Calculated properties

| formula | space group | case | functional | remark | surface formation energy [J m⁻²] |
|---|---|---|---|---|---|
| orthorhombic Zn2AuPd6 (010) surface | Fmmm | 10.9 Å thick film | r²SCAN+SOC | doubtful: it includes the strain energy of another functional's geometry | 1.65 |
| rhombohedral CoRh4 (11-20) surface | R-3m | 4.0 Å thick film | GGA-PBEsol | - | 2.76 |
| Hg2Zn2STe3 | Cm | (010) surface, 6.5 Å film | SevenNet-l3i5 (machine-learned potential) | - | 0.12 |
| rhombohedral GaGeSb (10-11) surface | R-3m | 14.5 Å thick film | HSE12 | doubtful: it includes the strain energy of another functional's geometry | 0.72 |
| TaNbMo2 | P4/mmm | (110) surface, 4.5 Å film | LDA | doubtful: it includes the strain energy of another functional's geometry | 3.04 |
| tetragonal GaLaSrO4 (100) surface | I4mm | 9.6 Å thick film | SevenNet-l3i5 (machine-learned potential) | - | 0.93 |
| Ti5TaRu6 | Immm | (001) surface, 13.0 Å film | PET-OMat-S (machine-learned potential) | - | 2.40 |
| monoclinic Zn3Cd2S5 (010) surface | Cm | 3.9 Å thick film | GGA-PBEsol | - | 0.38 |
| trigonal SnPb2STe2 (11-20) surface | P-3m1 | 8.8 Å thick film | vdW-DF2 | doubtful: it includes the strain energy of another functional's geometry | 0.28 |
| hexagonal Zn2CuIrBa4 (11-20) surface | P-6m2 | 6.6 Å thick film | PET-OMat-S (machine-learned potential) | - | 0.40 |
| cuprite Cu2O (311) surface | - | 6.4 Å thick film | vdW-DF2 | doubtful: it includes the strain energy of another functional's geometry | 0.90 |
| monoclinic Zn2Pd8Sb (110) surface | C2/m | 11.6 Å thick film | optPBE-vdW | doubtful: it includes the strain energy of another functional's geometry | 1.48 |
| tetragonal AgNbHf (100) surface | P4/nmm | 5.1 Å thick film | MACE-MPA-0 (machine-learned potential) | - | 1.70 |
| rhombohedral Ga4Pt2RhBa (10-10) surface | R-3m | 3.7 Å thick film | r²SCAN | - | 1.13 |
| triclinic Ni2SeTe2 (001) surface | P-1 | 9.9 Å thick film | LDA | doubtful: it includes the strain energy of another functional's geometry | 0.19 |
| ZrS2 | Fd-3m | (001) surface, 12.9 Å film | HSE | - | 0.51 |
| Au4In2Sb | R-3m | (10-11) surface, 9.3 Å film | OFR2 | doubtful: it includes the strain energy of another functional's geometry | 0.53 |
| hexagonal InCa3O (11-20) surface | P63/mmc | 6.8 Å thick film | r²SCAN | - | 0.90 |
| orthorhombic RhIr (110) surface | Pmmn | 6.6 Å thick film | r²SCAN | - | 2.41 |
| orthorhombic Ga2InAsSb2 (010) surface | Imm2 | 12.9 Å thick film | HSE | - | 0.48 |
| orthorhombic Mo4Nb (010) surface | Fmmm | 9.0 Å thick film | PET-MAD-S 1.6 (machine-learned potential) | - | 2.80 |
| tetragonal In2PdRhLa (100) surface | P4/nmm | 9.1 Å thick film | PET-OMAD-S (machine-learned potential) | - | 0.79 |
| tetragonal Ga3V (100) surface | I4/mmm | 3.7 Å thick film | WC | doubtful: it includes the strain energy of another functional's geometry | 1.61 |
| cubic AlCuPtMn (110) surface | F-43m | 8.5 Å thick film | HSE | doubtful: it includes the strain energy of another functional's geometry | 1.34 |